compound & symmetry & method & result \\
\hline
GePRh₄ & No. 123 & DFT-r2SCAN & hyperbolic bandwidth 0.00 eV; CIE 1976 a,b chroma 6; L* 76; a* (redness/greenness) -6; CIELAB yellow-blue coordinate b* 0.00; plasma energy (minimum over polarisation directions) 6.85 eV \\
nickel diantimonide & No. 205 & DFT-r2SCAN & hyperbolic bandwidth 0.00 eV; CIE 1976 a,b chroma 2; L* 84; a* (redness/greenness) 2; CIELAB yellow-blue coordinate b* -1; plasma energy (minimum over polarisation directions) 2.76 eV \\
KPo₃Pt₂ & No. 166 & r2SCAN+rVV10 & hyperbolic bandwidth 0.00 eV; CIE 1976 a,b chroma 2; L* 71; a* (redness/greenness) 2; CIELAB yellow-blue coordinate b* 1; fraction of incident solar radiation absorbed by a flat surface 57 % \\
Pb₂SnSr & No. 156 & DFT-r2SCAN & hyperbolic bandwidth 0.00 eV; CIE 1976 a,b chroma 1; L* 90; a* (redness/greenness) 1; CIELAB yellow-blue coordinate b* 1; plasma energy (minimum over polarisation directions) 2.64 eV \\
Cd₄Sr & No. 74 & DFT-r2SCAN & hyperbolic bandwidth 0.00 eV; CIE 1976 a,b chroma 2; L* 91; a* (redness/greenness) 0.00; CIELAB yellow-blue coordinate b* 2; plasma energy (minimum over polarisation directions) 5.25 eV \\
B₄SrY & No. 191 & DFT-r2SCAN & hyperbolic bandwidth 0.33 eV; CIE 1976 a,b chroma 12; L* 67; a* (redness/greenness) 3; CIELAB yellow-blue coordinate b* 11; plasma energy (minimum over polarisation directions) 1.60 eV \\
H₄Lu₄N & No. 164 & r2SCAN+rVV10 & hyperbolic bandwidth 0.16 eV; CIE 1976 a,b chroma 12; L* 60; a* (redness/greenness) 8; CIELAB yellow-blue coordinate b* 8; plasma energy (minimum over polarisation directions) 0.78 eV \\
GaMg₂Zn₃ & No. 194 & DFT-r2SCAN & hyperbolic bandwidth 0.00 eV; CIE 1976 a,b chroma 2; L* 91; a* (redness/greenness) 1; CIELAB yellow-blue coordinate b* -1; plasma energy (minimum over polarisation directions) 5.82 eV \\
Sc2IrAu & Fm-3m & DFT-r2SCAN & hyperbolic bandwidth 0.00 eV; CIE 1976 a,b chroma 20; L* 72; a* (redness/greenness) 9; CIELAB yellow-blue coordinate b* 18; plasma energy (minimum over polarisation directions) 6.02 eV \\
GeLi₂Pd & No. 216 & DFT-r2SCAN & hyperbolic bandwidth 0.00 eV; CIE 1976 a,b chroma 35; L* 93; a* (redness/greenness) -6; CIELAB yellow-blue coordinate b* 34; plasma energy (minimum over polarisation directions) 7.45 eV \\
Ba8Pd3 & R-3 & DFT-r2SCAN & hyperbolic bandwidth 0.00 eV; CIE 1976 a,b chroma 6; L* 71; a* (redness/greenness) 0.00; CIELAB yellow-blue coordinate b* 6; plasma energy (minimum over polarisation directions) 1.15 eV \\
NiAuAl4 & I41/amd & DFT-r2SCAN & hyperbolic bandwidth 0.00 eV; CIE 1976 a,b chroma 29; L* 72; a* (redness/greenness) 27; CIELAB yellow-blue coordinate b* 8; plasma energy (minimum over polarisation directions) 7.11 eV \\